Computed values

crystal & space group & method & density of states within about 0.2 eV of the Fermi level [states/eV per atom] & mean Fermi velocity [10⁵ m/s] & spin polarisation near the Fermi level [%] & largest spin moment on one atom [μB] \\
\hline
orthorhombic CoCuNi & Imm2 & DFT (PBE) & 1.180 & 2.360 & -73.09 & 1.789 \\